| compound | system | method | remark | result |
|---|---|---|---|---|
| amorphous 5:1:6 indium-gallium-zinc oxide | In atom (bonded to 5 O; 3.73 Å from the defect) at an O vacancy holding one H (charge +1; as H on metal; the missing O was bonded to 2 In and 2 Zn; nearest metals Zn at 1.7 Å, In at 2.0 Å, In at 2.6 Å, Zn at 2.8 Å and Zn at 3.0 Å) | r2SCAN | such values missed their lab check, which had only other elements; a learned potential made the glass | quadrupole coupling C_Q of ¹¹⁵In 85 MHz; field-gradient asymmetry η 0.44 |
| gaseous WCl5(NH2) | name: amidopentachlorotungsten | binary-encounter-Bethe (BEB) theory on G0W0 levels//ωB97X-D3(BJ) | not checked against measurements | electron-impact ionization rate coefficient (Maxwellian electrons, kT = 2 eV) 5.3e-16 m³/s; electron-impact ionization rate coefficient (Maxwellian electrons, kT = 3 eV) 5e-15 m³/s; electron-impact ionization rate coefficient (Maxwellian electrons, kT = 5 eV) 3.4e-14 m³/s; electron-impact ionization rate coefficient (Maxwellian electrons, kT = 10 eV) 1.8e-13 m³/s |
| an isolated pair of neutral Mn and Tc atoms | lowest electronic state found, head-on collision, by centre-of-mass energy | scalar-relativistic CCSD(T) | not checked against measurements; less sure, as one determinant describes the pair poorly | distance of closest approach (at 1 eV) 1.898 Å; distance of closest approach (at 3 eV) 1.559 Å; distance of closest approach (at 10 eV) 1.394 Å |
| GaAs | S_As-Zn_Ga pair, charge 0, atom: Zn with 3 As at 2.43 Å and 1 S at 2.50 Å, part of the defect | r2SCAN ΔSCF | such values missed their lab check, which had only other elements; one k-point can split like atoms by about 0.3 eV | core-level Zn 2p binding-energy shift (relative to Zn on Ga's site at charge -1) 0.55 eV; initial-state part of the Zn 2p shift (relative to Zn on Ga's site at charge -1) 0.38 eV; final-state (screening) part of the Zn 2p shift (relative to Zn on Ga's site at charge -1) 0.17 eV |
| O interstitial near the interface between Al2O3 and As-terminated In0.5Ga0.5As(001) | 8.6 Å into the In0.5Ga0.5As from interface 1, the upper As-terminated (001) face of In0.5Ga0.5As against Al2O3, bonded to 1 As + 1 Ga at charge 0, bonded to 2 Ga + 2 In at charge -2 | HSE06 | one site in one model; shallow levels aren't counted | stable charge across the gap of In0.5Ga0.5As 0.00 e |
| oxygen vacancy in amorphous indium–gallium–zinc oxide (In:Ga:Zn atomic ratio 4:1:1) | 174-atom sample no. 6, Fermi level at the conduction band minimum, against ½O2 | HISS | a learned potential made the glass; not checked against measurements | formation energy at the most stable site (charge +2) 2.00 eV |
| gaseous FeCp(CO) | name: carbonyl(cyclopentadienyl)iron | G0W0@ωB97X-D3(BJ)//ωB97X-D3(BJ) | not checked against measurements | binding energy of occupied level 7 (counted from the highest, with levels of like energy grouped) 9.3 eV; binding energy of occupied level 8 (counted from the highest, with levels of like energy grouped) 9.5 eV; binding energy of occupied level 9 (counted from the highest, with levels of like energy grouped) 9.8 eV; binding energy of occupied level 10 (counted from the highest, with levels of like energy grouped) 10.5 eV; binding energy of occupied level 11 (counted from the highest, with levels of like energy grouped) 10.7 eV; binding energy of occupied level 12 (counted from the highest, with levels of like energy grouped) 13.0 eV |
| a single Au adatom on Ru(0001) under 3% of biaxial compression | - | PBEsol | the same calculation in r2SCAN+rVV10 missed its lab check on metal adatoms | adsorption energy from the free atom (negative if bound) -3.564 eV |